First-principles data

Mg2LaPrPt2In6 in Pmm2 | DFT-PBEsol | mean distance from Pr to its 13 nearest neighbours 3.403 Å